PBEsol predicts that Sb substituting for Bi (site 2 of 3) in ordered Ba₀.₅Sr₀.₅MgBi₂ [#107] (substituted fraction x = 1/20) has an energy of substitution of -0.28 eV.
MACE-MPA-0 (machine-learned potential) predicts that a neutral vacant Ga site (site 2 of 3) in In₂Ga₃AlSb₆ (indium gallium aluminum antimonide) [#6] (24-atom cell, μ_i = μ_i(pure element)) has a defect formation energy of 1.40 eV.
LDA predicts that S substituting for P (site 2 of 5) in Ga₂In₄P₅As [#8] (substituted fraction x = 1/15) (remark: doubtful: it includes the strain energy of another functional's geometry) has an energy of substitution of -0.06 eV.
HSE06 predicts that the (100) face of LaNiGe₃ (lanthanum nickel germanide) [#107] (8.7 Å thick film) has a computed E_gap of 0.00 eV.
optB88-vdW predicts that an atomically thin sheet of Hf₂Zr₂VSe₁₀ (hafnium zirconium vanadium selenide) [#12] (2L) has a computed E_gap of 0.00 eV.
optPBE-vdW gives Ga substituting for Si in Cu2ZnSiS4 [Pc] (1 in 4) (remark: doubtful: it includes the strain energy of another functional's geometry) an energy of substitution of 0.23 eV.
PBEsol predicts that Bi substituting for Sc (15-fold site) in Sc₅Si₃ (scandium silicide) [#193] (substituted fraction x = 1/20) has an electronic density of states near the Fermi level (within about 0.4 eV) of 0.695 states/eV per atom.
r2SCAN+SOC gives Nb substituting for Pt in fluorite-type Sn₂Pt (substituted fraction x = 1/8) an electronic density of states near the Fermi level (within about 0.4 eV) of 0.412 states/eV per atom.
r2SCAN gives Ca substituting for Zn in wurtzite zinc sulfide (substituted fraction x = 1/18) an a of 3.844 Å, a c lattice constant of 6.291 Å, an average distance from the dopant site to its 4 nearest neighbors of 2.628 Å and a ΔV_atom/V_atom of 2.722 %.
MS2 gives Se substituting for B in AlB2-type tantalum diboride (substituted fraction x = 1/16) an electronic density of states near the Fermi level (within about 0.4 eV) of 0.357 states/eV per atom.
HSE06 predicts that O substituting for N in Hf₂CN [#141] (substituted fraction x = 1/8) (remark: doubtful: it includes the strain energy of another functional's geometry) has an energy of substitution of -1.33 eV.
r2SCAN gives a neutral Pd interstitial in Y2Rh3PdIn2 [P3m1] (32-atom cell, from the pure elements) a defect formation energy of -0.75 eV.
r2SCAN+SOC predicts that a neutral Al antisite on the Sb site (site 3 of 5) in AlGa₅PSb₅ [#1] (24-atom cell, μ_i = μ_i(pure element)) has a defect formation energy of 1.82 eV.
SevenNet-l3i5+D3(BJ) (machine-learned potential) gives Ba substituting for Sr in SrIn₂SnO₆ (strontium indium tin oxide) [#146] (substituted fraction x = 1/4) an energy of substitution of 0.70 eV.
r2SCAN+D3(BJ) gives the (11-20) surface of Li3CuCl4 [R3m] (5.7 Å film) a computed E_g^dir of 3.062 eV.
PBEsol predicts that a neutral Sr antisite on the In site (site 1 of 3) in Sr-Ag-In-Sn compound Sr₂Ag₃In₄Sn [#115] (periodic cell with 30 atoms) has an electronic density of states near the Fermi level (within about 0.4 eV) of 0.429 states/eV per atom.